A S-for-Sb substitution (S_Sb) in Au₂Ca₂PSb in P3m1, no. 156 (1/9 substitution) was studied in SevenNet-l3i5 (machine-learned potential), where its energy of substitution equals -0.87 eV.
The neutral Al vacancy (V_Al) (5-fold site) in Al₂PdPtCa in P4/nmm, no. 129 (30-atom host supercell) was studied in r2SCAN+SOC, where its average DOS within approximately ±0.4 eV of the Fermi level equals 0.417 states/eV per atom.